Calculated properties

[DFT-r2SCAN] GaScO3 (R32), using the ScAlO3 cell parameters: computed band gap = 4.98 eV
[PBE0] WSTe (R3m), under 4 GPa: computed band gap = 1.37 eV